| Compound | Symmetry | Method | Eg^PBE0 [eV] |
|---|---|---|---|
| Tl3MoH5TeO9 | P1 | PBE0 | 4.69 |